Q: What does ωB97X-D3(BJ) give for gaseous PCl2(hmds)⁺ (doublet, cation of: (bis(trimethylsilyl)amino)dichlorophosphine)?
A: The Hirshfeld charge on P is 0.44 e, the lowest net atomic charge on Cl from Hirshfeld population analysis is 0.08 e, the most positive Cl net atomic charge by Hirshfeld partitioning is 0.10 e, the net Hirshfeld charge on the bis(trimethylsilyl)amide (HMDS) ligand is 0.38 e, the spin population (Hirshfeld) of the phosphorus atom is 0.52 and the lowest Hirshfeld spin population (Nα − Nβ) on one Cl atom is 0.12.

Task: estimate the r2SCAN on HSE06 geometries result for the Si–Al complex (Si_Zr–Al_Zr) in monoclinic ZrO₂ in P2₁/c (charge 0, spin 1/2, about C1 symmetry, nucleus: Zr with 7 O at 2.04 to 2.36 Å, 2.16 Å from the atom with the most spin) (remark: a lower, rearranged state exists).
Answer: quadrupolar coupling constant of ⁹¹Zr 28.8 MHz and net spin within the atom's Voronoi cell -0.005 electrons

Task: estimate the optB88-vdW on rev-vdW-DF2 geometries result for an ordered monolayer of the aminosilane C10H17NSi (O-H* + R-SiMe2(NMe2) → O-SiMe2R* + HNMe2, R = phenyl) on hydroxylated wurtzite ZnO(0001), with 5.6 bridging OH per nm² (coverage 2.22 molecules nm⁻², 2 per surface cell) (remark: not checked against measurements; the polar slab has an unscreened field).
Answer: grafting energy per molecule from the vapour onto the ungrafted surface (favourable when negative) -1.38 eV

Task: estimate the r2SCAN on r2SCAN+rVV10 geometries result for a C atom (bonded to O and Co) of intact adsorbed CoCp(CO)2 on bare NiSi(010), in the setting Pnma, whose b is the shortest axis (coverage 0.89 per nm²) (remark: the thin slab distorts; the surface is metastable, as it has a lower form; partly dissociated, with a bond stretched by over 18%).
Answer: ground-state q_Bader(C) 0.92 e, net Bader charge of the core-ionized carbon atom, core-hole charge included 0.28 e and Bader electrons gained by the adsorbate upon core-hole creation (overestimates the charge transfer) 0.91

Q: What does HSE06 on r2SCAN+rVV10 geometries give for Zn and Zr co-doped wurtzite GaN (16.7% and 16.7% of cation sites, respectively) ((0001) film, in-plane biaxial strain 0%, a single quasi-random Ga₃₂Zn₈Zr₈N₄₈ configuration, best (lowest) unconstrained path found for reversing P in 48 f.u.) (remark: not checked against measurements)?
A: The barrier height for polarization switching is 82.7 meV per formula unit.

Task: estimate the r2SCAN result for an O atom (bonded to 3 In and 1 Zn; 3.50 Å from the defect) at an O vacancy (charge 0; the missing O was bonded to 2 In and 2 Ga; nearest metals In at 1.9 Å, Ga at 2.1 Å, Ga at 2.2 Å, In at 2.4 Å and Zn at 2.9 Å) in amorphous In-Ga-Zn oxide (In:Ga:Zn = 2:1:2) (remark: not checked against measurements; a learned potential made the glass; it may ionize in a larger cell; with the core hole its sign may differ).
Answer: O 1s binding energy shift without final-state effects, relative to the O average in the defect-free film 0.33 eV and initial-state contribution to the O 1s binding energy shift, referenced to the same atom with no defect present 0.10 eV

Task: estimate the r2SCAN result for a Zn atom (bonded to 4 O; 2.86 Å from the defect) at an O vacancy holding one H (charge +1; as H on metal; the missing O was bonded to 1 In, 2 Ga and 1 Zn; nearest metals Ga at 1.8 Å, In at 2.3 Å, Ga at 2.8 Å, Zn at 2.9 Å and Zn at 3.2 Å) in non-crystalline In–Ga–Zn oxide with [In]:[Ga]:[Zn] = 1:4:1 (remark: such values missed their lab check; a learned potential made the glass).
Answer: zinc-67 quadrupolar coupling C_Q 23.8 MHz and EFG asymmetry parameter η 0.61

Task: estimate the HSE06 on r2SCAN geometries result for a Zn atom (bonded to 5 O; 3.26 Å from the defect) at interstitial H (charge +1; as a hydroxyl; nearest metals In at 2.6 Å, In at 2.6 Å, Zn at 2.7 Å, Zn at 2.7 Å and In at 3.0 Å) in amorphous In-Ga-Zn oxide (In:Ga:Zn = 5:1:6) (remark: such values missed their lab check; a learned potential made the glass; the sign means little, as η is near 1).
Answer: zinc-67 quadrupolar coupling C_Q -15.3 MHz

Task: estimate the r2SCAN on r2SCAN+rVV10 geometries result for a surface Pt atom (bonded to 11 Pt, and to Al of the adsorbate; 2.2 Å below the adsorbate-free surface's top heavy atom; one of 3 alike) beside the adsorbed product of the step AlMe2* → AlMe* + Me* (earlier: AlMe3 monomer dissociates at its bond to Me) on clean Pt(111) surface (surface concentration Γ = 0.94 nm⁻²) (remark: one Me had left the Al atom beforehand, which the equation doesn't show; the program warned about the relaxation's electronic state; the product may have lower forms).
Answer: ground-state q_Bader(Pt) -0.17 e, net Bader charge of the core-ionized platinum atom, core-hole charge included -0.08 e and full span of initial-state Pt 4f7/2 XPS shifts within the set of like atoms (highest − lowest) 0.09 eV

Task: estimate the r2SCAN result for a Zn atom (bonded to 4 O; to 5 O without the defect; 2.85 Å from the defect) at an O vacancy (charge +2; the missing O was bonded to 1 Ga and 3 Zn; nearest metals Zn at 1.7 Å, Ga at 2.3 Å, Ga at 2.6 Å, Zn at 2.8 Å and Zn at 2.8 Å) in non-crystalline In–Ga–Zn oxide with [In]:[Ga]:[Zn] = 1:3:6 (remark: such values missed their lab check; a learned potential made the glass; includes a lasting rearrangement of the glass; the sign means little, as η is near 1).
Answer: zinc-67 quadrupolar coupling C_Q -20.6 MHz and EFG asymmetry parameter η 0.90

Q: What does RPBE//rev-vdW-DF2 give for the reaction Al(iPr-amd)(CH3)2* → Al(CH3)2* + iPr-amd* on Al-terminated NiAl(100) (iPr-amd: N,N'-diisopropylacetamidinate)?
A: The transition-state energy relative to the gas-phase reactant is 0.79 eV.

Q: What does rev-vdW-DF2 give for the decomposition of surface-bound SiH(CH₃)₃ to surface-bound Si(CH₃)₃ and H on Ru(0001) with 5.9 coadsorbed CH₃ per nm² (supercell area of 1.02 nm²) (remark: this method missed its lab check on clean surfaces' barriers; the clean surface's value is doubtful)?
A: The coverage-induced shift of the transition-state energy from its clean-surface value, both relative to the gas phase is 0.03 eV.

Task: estimate the r2SCAN ΔSCF on r2SCAN+rVV10 geometries result for an N atom (in C6H18N3Ti; bonded to 2 C and Ti) of reacted TiCp(NMe2)3 (split into C6H18N3Ti (on Si and Ti) and C5H5 (on Ti)) on clean C54-TiSi₂(001) slab (surface concentration Γ = 0.64 nm⁻²) (remark: its lab check passed, but had no case like this; the thin slab distorts; the surface is metastable, as it has a lower form; other products may be lower; a charge-transfer final state, so the main line may lie higher).
Answer: binding energy of the N 1s photoemission line (zero at the Fermi level, calibrated using one measured line) 397.88 eV

Task: estimate the HSE06 result for the Li–Ca complex (Liᵢ–Ca_Hf) in monoclinic HfO₂ in P2₁/c (charge 0, spin 1/2, about C1 symmetry, nucleus: Hf with 7 O at 2.04 to 2.24 Å, 3.43 Å from the atom with the most spin) (remark: this charge is never the stable one; the isotropic part lacks core polarization).
Answer: Hf-177 isotropic HFCC -9.04 MHz and dipolar ¹⁷⁷Hf hyperfine coupling constant T (A∥ = a_iso + 2T) 0.38 MHz

Q: What does rev-vdW-DF2 give for the overall reaction 5 Ti(C₆H₆)₂(g) + 3 Si₂H₆(g) → Ti₅Si₃(s) + 10 C₆H₆(g) + 3 H₂(g) + 3 SiH₄(g) (remark: this method missed its lab check, putting depositions too far uphill)?
A: The ΔEel for the reaction is -6.57 eV, the Gibbs free energy of reaction at 200 °C and 1 bar partial pressure of each gas is -11.20 eV, the Gibbs free energy of reaction at 300 °C and 1 bar partial pressure of each gas is -12.15 eV and the Gibbs free energy of reaction at 400 °C and 1 bar partial pressure of each gas is -13.08 eV.

Q: What does HSE06-D3(BJ)//r2SCAN+rVV10 with a CCSD(T) cluster correction give for the reaction O-SiCl3* + H2O2 → O-SiCl2(OOH)* + HCl (co-reactant's ligand exchange; following O-H* + SiCl4 → O-SiCl3* + HCl; the grafted Si is bonded to one O of the surface) on SiO₂(101) (α-cristobalite, 4.9 single silanols/nm²) (cell area 1.63 nm²) (remark: not checked against measurements)?
A: The E_ads before reaction (negative = bound) is -0.59 eV, the energy of the separated products relative to the separated reactants is -0.07 eV, the relative energy of the adsorbed product state before desorption (separated reactants = 0) is -0.50 eV and the desorption energy E_des of the gaseous product is 0.43 eV.

Q: What does HSE06 give for interstitial H (charge 0; as H on metal; nearest metals Ga at 1.9 Å, Zn at 2.6 Å, Ga at 2.7 Å, Ga at 2.8 Å and In at 2.9 Å) in non-crystalline In–Ga–Zn oxide with [In]:[Ga]:[Zn] = 2:1:1 (remark: not checked against measurements; a learned potential made the glass)?
A: The energy relative to the mean of the two neighbouring charge states, positive if this form is never stable, counting only the hydride at -1 is 2.09 eV.

Task: estimate the r2SCAN on r2SCAN+rVV10 geometries result for a Cl atom (bonded to P; one of 2 alike) of intact adsorbed PCl3 on clean Rh(111) surface (surface concentration Γ = 1.01 nm⁻²) (remark: at best metastable, as a reacted form is lower).
Answer: ground-state q_Bader(Cl) -0.53 e, net Bader charge of the core-ionized chlorine atom, core-hole charge included 0.02 e and Bader electrons gained by the adsorbate upon core-hole creation (overestimates the charge transfer) 0.75

Task: estimate the ωB97X-D3(BJ) result for the transition state of the gas-phase protolysis Nb(OH)Cl4 + H2O → Nb(OH)2Cl3 + HCl (singlet path).
Answer: incipient H–Cl bond distance 1.42 angstrom and Mayer bond index for the forming H-Cl bond 0.68

Task: estimate the DD-r2SCAN result for Zr at the Sc position (Zr_Sc) in cubic Sc₂O₃ in Ia-3 (at the Sc site with 6 O neighbors (average distance 2.12 Å), spin moment 1 μB in the 0 charge state and 0 μB in the -1 charge state) (remark: one charge is never the lowest (negative U)).
Answer: total mass-weighted distortion ΔQ (0/-1) 1.99 amu^½ Å and maximum atomic displacement between charge states 0 and -1 0.13 angstrom

Task: estimate the r2SCAN+rVV10 result for an Al atom (bonded to 2 C and Cl, and to O of the surface) of intact adsorbed AlMe2Cl on a-Si₂N₂O whose surface holds 1.7 NH₂, 3.4 OH and 3.4 NH per nm² (surface concentration Γ = 0.85 nm⁻²) (remark: one small patch, and a learned potential made the glass; the surface is metastable, as it has a lower form).
Answer: distance from Al to its nearest bonded C neighbour 1.95 angstrom, maximum Al–C bond length 1.97 angstrom, interatomic distance between bonded Al and Cl atoms 2.21 angstrom, d(Al–O_surf) 1.91 angstrom and height h above the top non-H atom of the adsorbate-free slab 0.6 angstrom

Q: What does r2SCAN give for a Ga atom (neighbours O at 1.81, 1.81, 1.84 and 1.87 Å; nearest metal Zn at 2.81 Å) in amorphous Ga-Zn oxide (Ga:Zn = 1:1) (defect-free, quenched sample 8) (remark: not checked against measurements; a learned potential made the glass)?
A: The Ga 1s binding energy shift without final-state effects, relative to the Ga average in the defect-free film is -0.11 eV.

Task: estimate the PBEsol on rescaled r2SCAN geometries result for a suspended (10-11)-oriented film, 1.05 nm in thickness, of Re in P6₃/mmc (conduction along [1-210] at 300 K, 10 layers of atoms, each face ending in Re and cut 0.35 Å above the layer beneath) (remark: not checked against measurements).
Answer: Sharvin conductance per unit width with EF shifted by -0.2 eV 16.2 G₀/nm, Sharvin conductance per unit width with EF shifted by -0.1 eV 16.1 G₀/nm, Sharvin conductance per unit width with EF shifted by +0.1 eV 15.4 G₀/nm and Sharvin conductance per unit width with EF shifted by +0.2 eV 16.7 G₀/nm

Q: What does r2SCAN+rVV10 give for polar orthorhombic (Pca21) Hf0.5Zr0.5O2 with La on 6.25% of the cation sites and Ta on 6.25% of the cation sites (clamped to the polar phase's (001) plane at +2% biaxial strain, in its own lowest orientation, one quasi-random Hf14Zr14La2Ta2O64 cell)?
A: The mean Bader net atomic charge on lanthanum is 2.16 e, the mean Bader net atomic charge on hafnium is 2.73 e, the mean Bader net atomic charge on zirconium is 2.69 e, the mean Bader net atomic charge on tantalum is 3.03 e and the mean Bader net atomic charge on oxygen is -1.35 e.

Q: What does ωB97M-V/C-PCM//B3LYP-D4 give for cleavage of the Si-C bond in Si(OH)₃-CF₃ by aqueous HF₂⁻, a cluster model for as-deposited and plasma-treated low-k dielectrics (with 3 extra explicit water molecules and 1 M etchant, via an associative route) (remark: this method missed its lab check; the change with temperature is unreliable)?
A: The lg(k/s⁻¹) per bond from Eyring theory at 80 °C and c(etchant) = 1 mol/L is 3.6.

Q: What does HSE06 + transition-state theory with a kT/h prefactor give for a near-interface Ge dangling bond with three Ge back-bonds at HfO₂/Ge(001) (0.7 Å into the Ge from interface 2, the lower (001) face of Ge against HfO2, total charge 0, reaction: Ge-H + HF → Ge-F + H2) (remark: one path at one site in one model; an end point may not be fully relaxed; more than one step, with one saddle converged; HSE06 and r2SCAN have different tops; not checked against measurements)?
A: The log10 of the reverse-reaction rate per second with zero-point vibrational energy correction, 125 °C is 4.6 and the log10 of the reverse-reaction rate per second with zero-point vibrational energy correction, 400 °C is 8.2.

Q: What does HSE06 give for a Cl interstitial (Clᵢ) in Ga₃AlP₄ (gallium aluminum phosphide) in P-43m (alloy with an ordered atomic arrangement) (remark: a lower state may be missing; this method missed its lab check)?
A: The highest stable charge state is 1 e and the lowest charge state that is stable is -1 e.

Q: What does B2GP-PLYP-D3(BJ)//ωB97X-D3(BJ) give for the gas-phase dissociative electron attachment e⁻ + SeCl(NEt2) → SeCl⁻ + NEt2 (remark: not checked against measurements)?
A: The thermodynamic threshold (T = 0 K) is -0.02 eV.

Task: estimate the ωB97X-D3(BJ) result for the transition state of the gas-phase ligand exchange MoO2(acac)2 + Al(CH3)3 → MoO2(acac)(CH3) + Al(acac)(CH3)2 (singlet path; acac: acetylacetonate).
Answer: incipient Al–O bond distance 1.92 angstrom and Mayer bond index for the forming Al-O bond 0.54

Q: What does transition-state theory with Eckart tunneling on PW6B95-D3(BJ)//ωB97X-D3(BJ) give for gas-phase ligand exchange between NbF₅ and BBr₃ to form NbBrF₄ and BBr₂F (remark: not checked against measurements; overstated, as the saddle lies below the reactants)?
A: The log₁₀ of the rate coefficient in cm³ molecule⁻¹ s⁻¹ at 100 °C in the high-pressure limit is -15.1, the log₁₀ of the rate coefficient in cm³ molecule⁻¹ s⁻¹ at 200 °C in the high-pressure limit is -15.0, the log₁₀ of the rate coefficient in cm³ molecule⁻¹ s⁻¹ at 300 °C in the high-pressure limit is -15.0 and the log₁₀ of the rate coefficient in cm³ molecule⁻¹ s⁻¹ at 400 °C in the high-pressure limit is -14.9.

Task: estimate the r2SCAN+rVV10 result for the anatase polymorph of TiO₂ with substitution of 1 Ti by Be and 2 O by F in every 16 formula units (lowest-energy configuration found, zero stress, space group P1, axes of the ideal anatase cell with a ≤ b) (remark: this method missed its lab check; the cell is polar, so this may be a frozen ferroelectric's response).
Answer: fractional soft-mode contribution to ε_ion along c 0.19

Q: What does HSE06 give for Pd at the Ti position (Pd_Ti) in rhombohedral BaTiO₃ in R3m (remark: this charge state isn't settled)?
A: The dNN(Pd–O) at q = +2 is 1.97 angstrom, the off-center displacement of Pd (charge state +2) is 0.17 angstrom, the dNN(Pd–O) at q = 0 is 1.98 angstrom, the off-center displacement of Pd (charge state 0) is 0.18 angstrom, the dNN(Pd–O) at q = -2 is 2.18 angstrom and the off-center displacement of Pd (charge state -2) is 0.15 angstrom.